According to r2SCAN+rVV10, the reaction AsH3(g) → AsH2* + H* (dissociative adsorption; AsH2 goes to the In atom and H to the P atom) at two top atoms that surface each other across a trough (bare In and bare P) on bare InP(110) (computational cell spanning 1.47 nm^2) has a TS bond length of the new As-In bond of 2.70 Å, a TS bond length of the new H-P bond of 1.71 Å, a TS bond length of the scissile As-H bond of 1.84 Å and a lower bound on the magnitude of the unstable-mode frequency at the transition state of 640 1/cm.